First-principles data

We ran DFT-r2SCAN on MgHg2PbTeS3 [No. 1] (remark: doubtful: the cell and its end members may not have kept one structure) and found that its alloy formation enthalpy from the I-4 parent compounds PbHg2MgTe4 and PbHg2MgS4 is -16.92 meV atom⁻¹.